zinc-blende SiC, lanthanum-for-silicon substitution (La_{Si}), uncharged, spin magnetic moment 1 μB / HSE06 (partly with r2SCAN force constants) + T-matrix and Boltzmann transport (remark: the same calculation in r2SCAN missed its lab check; leaves out scattering by the defect's spin or reorientation; may not be converged in the phonon mesh; rough, as it's largely extrapolated to long waves; from a small supercell, whose images affect the defect strongly) / lattice thermal conductivity κL (300 K, 1e21 defects/cm³) 40.5 W/mK